Computed values

(11-20) Pt2Pd7 surface (P-31m, trigonal), t_film = 7.1 Å by DFT (PBEsol) => surface energy 1.99 J m-2
MnCo5Ga2 (I4/mmm, tetragonal) by DFT (PBEsol) => speed of sound (shear waves, polycrystal) 3.074 km s⁻¹, elastic-constant Debye temperature T_D 457.5 K
(110) NbRhCuIn surface (F-43m, cubic), t_film = 11.1 Å by DFT (PBEsol) => surface energy 1.86 J m-2
(100) lead(IV) oxide surface (C2/m, monoclinic), t_film = 7.8 Å by optB86b-vdW (remark: doubtful: it includes the strain energy of another functional's geometry) => surface energy 0.88 J m-2
(100) BaAuZn2Si surface (I4mm, tetragonal), t_film = 4.4 Å by DFT (PBEsol) => surface energy 0.91 J m-2
Rb2AcOsO6 (Fm-3m, cubic), substitutional Sr impurity at the Rb site (Sr_Rb), 1 of 8 replaced by r2SCAN meta-GGA => average DOS within approximately ±0.4 eV of the Fermi level 0.544 states/eV per atom
HgZn2Te3 (Cm, monoclinic), substitutional Bi impurity at the Te site (Bi_Te) (site 1 of 6), 1 of 18 replaced by SCAN+rVV10 (remark: doubtful: it includes the strain energy of another functional's geometry) => substitution energy 1.41 eV
La2Au3Cu (Pmm2, orthorhombic), neutral vacant Cu site (Va_Cu), 24-atom supercell by r2SCAN meta-GGA => average outward displacement of the defect's nearest neighbors -0.051 angstrom, max. displacement of host atoms 0.068 angstrom
ordered Ga2.5Al0.5N2P (P3, trigonal), neutral vacant N site (Va_N) (next to 1 Al and 3 Ga), 36-atom supercell by r2SCAN meta-GGA => average outward displacement of the defect's nearest neighbors -0.003 angstrom, max. displacement of host atoms 0.447 angstrom
MgYAuCu (F-43m, cubic) by DFT (PBEsol) => B_0 87 GPa
Fe2Ir2O7 (Fd-3m, cubic) by DFT (PBEsol) (remark: not the ground state) => enthalpy of formation -0.85 eV/atom
(10-10) ScPd2Sn surface (P6_3/mmc, hexagonal), t_film = 7.7 Å by r²SCAN+SOC => vacuum work function 3.88 eV
Ti3MoWRh (I4/mmm, tetragonal) by PET-OMat-S (machine-learned potential) => B_0 179 GPa
Pd8AuSn2 (C2/m), (001) surface, 12.1 Å film by r2SCAN meta-GGA => average DOS within approximately ±0.2 eV of the Fermi level 0.546 states/eV per atom
L12 titanium trialuminide (Pm-3m, cubic), substitutional Na impurity at the Ti site (Na_Ti), 1 of 8 replaced by HSE06 hybrid DFT => substitution energy 1.86 eV
Zr2MoCu (Fm-3m, cubic) by r2SCAN meta-GGA => average DOS within approximately ±0.4 eV of the Fermi level 0.691 states/eV per atom